HISS gives the vacancy–carbon complex (V(O)–C(O)) in quartz (SiO2) (P3221) (net magnetization 2 μB (q = 0), 1 μB (q = -1)) (remark: the spin is unsure; such barriers missed their lab check, and real ones can be far lower) a Marcus-theory energy barrier to electron capture, initial charge 0 of 1.30 eV. CCSD(T)//ωB97X-D3(BJ) gives the gas-phase dissociative electron attachment e⁻ + AsH(OiPr)2 → AsH(OiPr)⁻ + OiPr (remark: not checked against measurements) a 0 K thermochemical limit for the reaction of 2.21 eV. PBEsol ΔSCF on HSE06 geometries gives a Si atom (bonded to 3 C at 1.97 to 2.01 Å; 3.0 Å from the defect's centre; 0.5 Å into the 4H-SiC from the interface at the Si face (0001) of 4H-SiC) at an O vacancy with added H (charge -1; 1.6 Å into the amorphous SiO2 from the interface at the Si face (0001) of 4H-SiC) in a stack of nitrided SiO2 on the (0001) and (000-1) faces of 4H-SiC (remark: atoms' shifts narrowly missed their lab check; one small model of the interface; a lower structure may be missing; the frozen core made Si's shifts 12% too large in test molecules) a ΔEB(Si 2p) relative to the mean EB inside the 4H-SiC without the defect of -2.02 eV, a silicon 2p chemical shift excluding final-state screening, referred to the average photoemission line inside the defect-free SiC (4H polytype) of -1.91 eV and a final-state contribution to the Si 2p core-level shift relative to the mean line inside defect-free 4H-SiC of -0.11 eV. HSE06 hybrid DFT predicts that the indium–cadmium complex (In(Ga)–Cd(Ga)) in alpha-GaN (charge 0, spin 1/2, about Cs symmetry, nucleus: Ga with 4 N at 1.89 to 1.95 Å, 3.91 Å from the atom with the most spin, mean of 2 alike) has a CQ(⁶⁹Ga) of -8.84 MHz, a quadrupole asymmetry parameter of 0.63, a Voronoi spin population of the atom of -0.002 electrons, a local s-channel spin population (PAW-sphere projection) of -0.001 electrons, a spin-up minus spin-down p occupation in the atom's PAW sphere of -0.003 electrons and a d-orbital spin population in the atom's PAW sphere of 0.002 electrons. DFT-LDA predicts that Y-doped wurtzite AlN (16.7% of cations replaced), dopants in full columns along [0001] (σ = 0, Al40Y8N48 cell, uniform +P → layered hexagonal → −P switching) (remark: the same calculation in r2SCAN+rVV10 missed its lab check; real films switch at far lower fields) has an Ec,int from the path's maximum slope, forward direction of 28.9 MV/cm and an intrinsic coercive field from max. dE/dP along the path, backward switching of 28.9 MV/cm. DD-PBE0 on HSE06 geometries predicts that the nitrogen–indium complex (N(O)–In(Hf)) in baddeleyite-type HfO2 (charge +3, spin 1/2, on the O site with 3 Hf at a mean 2.08 Å, about C1 symmetry, nucleus: O with 4 Hf at 2.11 to 2.26 Å, 2.52 Å from the atom with the most spin) has an isotropic hyperfine parameter a for ¹⁷O of -9.56 MHz, an electron–nuclear dipolar coupling constant T for ¹⁷O (A∥ = A_iso + 2T) of -3.31 MHz, a ¹⁷O nuclear quadrupole coupling e²Qq/h of -1.08 MHz and a Voronoi spin population of the atom of 0.019 electrons. r2SCAN+rVV10 predicts that a Si atom (in ClH2Si; bonded to 2 H and Cl, and to O of the surface) of reacted SiH2Cl2 (split into ClH2Si (on O) and Cl (with no bond to the surface)) on OH/H2O-terminated AlN(0001) (3:1, one adsorbate on each top Al atom) (areal coverage of 1.00 per square nanometer) (remark: the slab has an unscreened polarization field; the surface is metastable, as it has a lower form; other products may be lower) has a bond distance R(Si–H) of 1.47 Å, a bond distance R(Si–Cl) of 2.12 Å, a Si(adsorbate)-O(surface) bond distance of 1.60 Å and a perpendicular height above the outermost heavy atom of the adsorbate-free substrate of 1.6 Å. r2SCAN meta-GGA predicts that an In atom (bonded to 6 O at 2.12 to 2.25 Å) in amorphous In-Ga mixed oxide with a molar In-to-Ga ratio of 1:2 (no defects, quench #4) (remark: such values missed their lab check, which had only other elements; a learned potential made the glass) has a C_Q(¹¹⁵In) of 109 MHz and a η (EFG) of 0.58. ωB97M-V/SMD//B3LYP-D4 predicts that the second transition state in the aqueous cleavage of the Ga-N bond of Ga(OH)2(H2O)-NHGa(OH)2(H2O) (a cluster model of GaN) by oxalic acid (3 further explicit waters, etchant at 1 mol/L, a path on which the metal first binds the new group; at this point: Ga-O forms) has a Ga-O Wiberg bond order (forming bond) of 0.07. G0W0@ωB97X-D3(BJ)//ωB97X-D3(BJ) gives gaseous Ti(MeCp)I3 (name: triiodo(methylcyclopentadienyl)titanium) (remark: not checked against measurements) an ionization energy of occupied level 13, counted from the highest, degenerate levels grouped of 14.7 eV, an ionization energy of occupied level 14, counted from the highest, degenerate levels grouped of 15.3 eV, an ionization energy of occupied level 15, counted from the highest, degenerate levels grouped of 15.3 eV, an ionization energy of occupied level 16, counted from the highest, degenerate levels grouped of 17.6 eV, an ionization energy of occupied level 17, counted from the highest, degenerate levels grouped of 18.6 eV and an ionization energy of occupied level 18, counted from the highest, degenerate levels grouped of 19.0 eV. r2SCAN+rVV10 gives the band of the Al-O stretch of OH bonded to two Al and Ru (2 modes per cell) at the reacting site after the step O-H* + Ru(EtCp)2 → O-Ru(EtCp)* + EtCpH on hydroxylated alpha-Al2O3 (0001) carrying 15.3 × 10¹⁴ bridging OH/cm² (1.4 nm² surface cell) (remark: not checked against measurements; the product may have lower forms; less sure, as it couples to atoms that were held) an out-of-plane IR intensity per cell of 64 km/mol. r2SCAN molecular dynamics gives the recoil ejection of H from the surface of (100) silicon substrate, originally bare with buckled dimers in a p(2×2) pattern, that has taken up 13.5 × 10¹⁴ H atoms cm⁻² (outermost H atom with 1 H-Si bond to the surface, 4.337 eV recoil along the outward surface normal, 1.18 nm² cell, 0 K, single trajectory) a force pulling the H atom back toward the surface at 1.93 fs of 2.50 eV/Å, a force pulling the H atom back toward the surface at 4.19 fs of 2.72 eV/Å, a force pulling the H atom back toward the surface at 7.17 fs of 1.47 eV/Å, a force pulling the H atom back toward the surface at 11.07 fs of 0.72 eV/Å and a force pulling the H atom back toward the surface at 17.61 fs of 0.25 eV/Å. harmonic transition-state theory on optB88-vdW//rev-vdW-DF2 predicts that the reaction CO2* → CO* + O* on Ni/Si-terminated NiSi(111) precovered with 8.6 CO per nm² (1.16 nm² cell) (remark: the same calculation in rev-vdW-DF2 missed its lab check on clean surfaces' barriers; the layer rearranges into a higher form than its reference, and a lower one may exist; the surface itself rearranges) has a lg(k_rev/s⁻¹) at 300 °C, site-normalised, unit coverages of 6.3. r2SCAN ΔSCF predicts that an O atom (of a hydroxyl; neighbours In at 2.19 Å (which has 6 O), In at 2.26 Å (7 O), In at 2.26 Å (5 O); H at 0.977 Å; 0.98 Å from the defect) at interstitial H (charge -1; as a hydroxyl; nearest metals In at 2.4 Å, Ga at 2.6 Å, In at 2.6 Å, In at 2.7 Å and In at 2.8 Å) in amorphous In-Ga mixed oxide with a molar In-to-Ga ratio of 3:1 (remark: a learned potential made the glass; it may ionize in a larger cell; metals trap two of the electrons, and in HSE06 such forms are almost never as stable as charge +1; without the cell's charged background, about 0.2 eV higher per unit of positive charge) has an EB(O 1s) − ⟨EB(O 1s, defect-free film)⟩ of 0.75 eV. RPBE on rescaled r2SCAN geometries predicts that a freestanding 0.66 nm thick membrane with (110) surface orientation, made of Os2Al3 (I4/mmm) (3-atomic-layer film with current flowing along [1-10] at 300 K) (remark: not checked against measurements) has a conductance per unit width in the ballistic limit (Fermi energy shifted by -0.2 eV) of 6.11 G₀/nm, a conductance per unit width in the ballistic limit (Fermi energy shifted by -0.1 eV) of 6.39 G₀/nm, a conductance per unit width in the ballistic limit (Fermi energy shifted by +0.1 eV) of 6.15 G₀/nm and a conductance per unit width in the ballistic limit (Fermi energy shifted by +0.2 eV) of 5.24 G₀/nm. r2SCAN meta-GGA gives chromium replacing hafnium (Cr(Hf)) in ordered Hf0.5Zr0.5O2 (Pc) (net magnetization 3 μB (q = -1), 4 μB (q = -2)) (remark: such energies were too low in their lab check) an E_opt (vertical), electron photoionization to the conduction band from charge -2 of 2.00 eV. LAK on r2SCAN geometries gives the O atom (of those within 4 Å) whose 1s level changes most at an O vacancy (charge 0) in a-In–Ga–Zn–O with cation ratio In:Ga:Zn = 1:4:1 (remark: such values missed their lab check; a learned potential made the glass; some sites may ionize in a larger cell; some sites include a lasting rearrangement of the glass) a ⟨abs(C_Q)⟩ of ¹⁷O over 3 sites bonded to 1 In, 1 Ga and 1 Zn of 4.76 MHz. rev-vdW-DF2 gives an ordered monolayer of the phosphonic acid C12H11O3P (R-PO(OH)2 → RPO3H* + H*, R = biphenyl-4-yl, H* on a surface anion) on (-111) face of bare monoclinic ZrO2 (grafting density 2.25 molecules/nm², 1 per simulation cell) (remark: this kind of calculation missed its lab check; protons moved, so the layer isn't quite the equation's product) an adlayer thickness from the outermost atom of the uncoated surface to that of the adsorbates, disregarding hydrogen of 10.2 Å. ωB97M-V//r2SCAN+rVV10 predicts that the reaction O-H* + O-Zr(NMe2)3* → (O)2Zr(NMe2)2* + HNMe2 (later ligand exchange; following O-H* + Zr(NMe2)4 → O-Zr(NMe2)3* + HNMe2; the grafted Zr is bonded to one O and two OH of the surface) on hydroxyl-terminated hexagonal La2O3(0001) with a surface OH density of 10.0 nm⁻² (1.20 nm² supercell) (remark: not checked against measurements) has a reaction energy to the separated products of 0.31 eV, an energy change of reaction up to the adsorbed products of -0.48 eV and a desorption energy of the gas-phase product of 0.78 eV. rev-vdW-DF2 predicts that NO_S in free-standing monolayer 1T-HfS2 (remark: a lower bound, as the guest's own compounds aren't counted; not checked against measurements) has an E_f(q=0) under Hf-rich conditions with N and O from N2 and O2 gas, respectively of -3.35 eV and an E_f(q=0) under S-rich conditions with N and O from N2 and O2 gas, respectively of -0.99 eV. HSE06 hybrid DFT predicts that Sc on Si's site in Si2N2O (Cmc21) (net spin 2 μB at charge +1 and 1 μB at charge 0) (remark: such values missed their lab check) has a ħω_eff, charge state q = +1, along the +1/0 configuration coordinate of 53 meV, a reorganisation energy λ for q = 0, starting at the q = +1 equilibrium geometry of 0.97 eV, a Huang-Rhys parameter for charge state 0, from the relaxed geometry of charge state +1 of 14, a ħω_eff, charge state q = 0, along the +1/0 configuration coordinate of 61 meV and an emission linewidth at 0 K for electron capture by the +1 charge state of 0.64 eV. rev-vdW-DF2 gives CH3O adsorbed on Ru(0001) precovered with 5.9 Cl per nm² (1.02 nm² cell) (remark: this method missed its lab check on clean surfaces) a formation energy relative to CH4(g), H2O(g) and H2(g) of 0.76 eV and a change in E_ads with respect to the pristine surface (positive = less strongly bound) of 0.41 eV. LC-ωPBE-D3(BJ)/SMD//B3LYP-D4 predicts that the wet-etch step in which H3PO4 in water breaks the Si-O bond of the SiO2 cluster model Si(OH)3-OSiH3 (plus 4 explicit H2O, etchant conc. 1 M, proceeding associatively) (remark: this method missed its lab check; the change with temperature is unreliable) has a log10(k_Eyring/s⁻¹) per bond at 80 °C with 1 mol/L etchant of 1.4 and a log10(k_Eyring/s⁻¹) per bond at 160 °C with 1 mol/L etchant of 1.4. PBEsol on HSE06 geometries predicts that a phosphorus-vacancy complex (V(Ge)–P(Ge)) in diamond-cubic Ge (Fd-3m) (at the measured lattice, charge -2, spin 1/2, about Cs symmetry, nucleus: Ge with 4 Ge at 2.45 to 2.46 Å, 4.32 Å from the atom with the most spin, mean of 2 alike) (remark: probably depends on the cell's size; sensitive to the k-mesh; the isotropic part lacks core polarization) has an isotropic hyperfine coupling A_iso of the ⁷³Ge nucleus of -3.82 MHz and a ⁷³Ge axial hyperfine parameter b (defined by A∥ = a + 2b) of -0.90 MHz. PBEsol on r2SCAN geometries gives manganese replacing platinum (Mn(Pt)) in PtAl2 (Fm-3m) (remark: not checked against measurements) a solution energy of Mn relative to bulk Mn and bulk Pt of 3.37 eV. optB88-vdW on rev-vdW-DF2 geometries predicts that an ordered monolayer of the amine C12H27N (R-NH2 → RNH2*, R = dodecyl) on bare Ni(111) (5.5 molecules per nm², 2 per cell) (remark: this kind of calculation missed its lab check; such changes were mostly too negative; noisy by about 0.05 eV) has a work function shift ΔΦ on coating of -3.39 eV. r2SCAN meta-GGA predicts that interstitial O near the Al2O3/Si(001) interface (5.2 Å into the amorphous Al2O3 from interface 2, the lower (001) face of Si against Al2O3, bonded to 2 Al + 1 O at charge 0, bonded to 3 Al at charge -2, Fermi level at the VBM of Si, against O2 molecules) (remark: one site in one model; not checked against measurements) has a formation energy for a defect charge of 0 of 0.19 eV. r2SCAN meta-GGA predicts that an O atom (bonded to 3 Ga; 2.77 Å from the defect) at an O vacancy (charge 0; the missing O was bonded to 4 Ga; nearest metals Ga at 1.9 Å, Ga at 1.9 Å, Ga at 2.4 Å, Ga at 2.8 Å and Ga at 3.1 Å) in amorphous In-Ga mixed oxide with a molar In-to-Ga ratio of 1:5 (remark: such values missed their lab check; a learned potential made the glass; includes a lasting rearrangement of the glass) has an oxygen-17 quadrupolar coupling C_Q of 5.64 MHz and a η (EFG) of 0.41. RPBE//rev-vdW-DF2 gives Al(CH3CH(CH2)CH3)2(Cp)(a) → Al(CH3CH(CH2)CH3)2(a) + Cp(a) on aluminum-terminated NiAl(100) (remark: the barrier may be far too high, as the path may not begin at the reactant's lowest pose; the path may not begin at the reactant's pose) a transition-state level on the energy profile, with the gas-phase reactant as zero of 0.23 eV. collision-limit rate theory on ωB97M-V//ωB97X-D3(BJ) predicts that the gas-phase reaction RuH2Cl2 + H2 → RuH3Cl + HCl (remark: this method missed its lab check on rates; no saddle was found, and the real rate may be far lower; a species has a lower, rearranged form; the pair may lose H2 instead; needs a change of spin, so may be far slower; a species is a high-lying singlet, not what would really form) has a base-10 logarithm of an upper bound to the singlet-path bimolecular rate constant in cm³ molecule⁻¹ s⁻¹ at 100 °C in the high-pressure limit of -21.5, a base-10 logarithm of an upper bound to the singlet-path bimolecular rate constant in cm³ molecule⁻¹ s⁻¹ at 200 °C in the high-pressure limit of -18.7, a base-10 logarithm of an upper bound to the singlet-path bimolecular rate constant in cm³ molecule⁻¹ s⁻¹ at 300 °C in the high-pressure limit of -16.9 and a base-10 logarithm of an upper bound to the singlet-path bimolecular rate constant in cm³ molecule⁻¹ s⁻¹ at 400 °C in the high-pressure limit of -15.6. RPBE predicts that Ta(110)-supported Re5 cluster (unreacted adsorbed state) (remark: the same calculation in r2SCAN+rVV10 missed its lab check) has an energy of the non-flat (heaped or upright) geometry referenced to the flat-lying geometry of 1.92 eV. RPBE on r2SCAN geometries gives solute Ta atoms in Nb2N (P-31m) (chemical-potential range limited by precipitation of the pure elements or by vacancies forming spontaneously, without other compounds as competing phases) (remark: the same calculation in r2SCAN missed its lab check) an activation energy for Nb-vacancy-mediated diffusion at equilibrium under Nb-rich conditions, referenced to the most stable site of 5.93 eV and an equilibrium activation energy Q for diffusion via Nb vacancies in the N-rich limit, measured from its lowest-energy site of 4.71 eV.